Calculations on AuFeI4 (I-4) with r²SCAN (remark: not the ground state) yield a volume of 39.1 A^3/atom.
Calculations on Pd7PtIn4 (P-1) with GGA-PBEsol yield a longitudinal sound velocity vl (polycrystalline) of 4.424 km/s, a transverse sound velocity vt of the polycrystalline aggregate of 2.135 km/s and a θD from the mean sound velocity of 282.4 K.
With vdW-DF-cx, we obtain for CsBrCl2 (cesium dichlorobromide) (#166) a calculated minimum direct energy gap of 2.342 eV.
With SevenNet-0 (machine-learned potential), we obtain for SrHOI (#186) an E_f of -1.94 eV/atom.